DFT results

Nb$_2$S in No. 129; r²SCAN+D3(BJ); DOS near E$_F$ (about ±0.4 eV): 0.542 states/eV per atom; maximum zone-centre vibrational frequency of the computational cell: 357.9 cm^-1